Computed values

According to HSE, K5IBr4 (space group I4/mmm) has a calculated minimum direct band gap of 5.13 eV, a calculated E_g^SOC of 4.79 eV and a calculated SOC-corrected minimum direct gap of 4.79 eV.
According to r2SCAN+rVV10, brannerite-type MgV2O6 has a calculated minimum direct band gap of 3.26 eV.
At the r2SCAN+rVV10 level, LiTl3Np2Te6 (space group C2/m) shows a calculated minimum direct band gap of 0.78 eV and a calculated E_g^SOC of 0.51 eV.
At the HSE level, La4Se7S (space group P1) shows a calculated minimum direct band gap of 1.29 eV and a calculated E_g^SOC of 0.54 eV.
According to HSE, PbLu2F8 (space group C2/m) has a calculated minimum direct band gap of 7.47 eV, a calculated E_g^SOC of 6.69 eV and a calculated SOC-corrected minimum direct gap of 6.77 eV.
At the HSE level, Nb12MoO33 (space group P1) shows a calculated minimum direct band gap of 3.57 eV and a calculated E_g^SOC of 3.43 eV.
At the r2SCAN+rVV10 level, Y2AcIn3Te6 (space group C2/m) shows a calculated minimum direct band gap of 1.02 eV and a calculated E_g^SOC of 0.23 eV.
According to r2SCAN+rVV10, C6H2N3Cl3 (space group P21) has a calculated minimum direct band gap of 3.35 eV.